BeMgSi<sub>2</sub>P<sub>4</sub> (space group I-4) by HSE12 (remark: doubtful: the cell and its end members may not have kept one structure) -> ΔE<sub>mix</sub> vs. I-42d MgSiP<sub>2</sub> and I-42d BeSiP<sub>2</sub> 56.28 meV atom⁻¹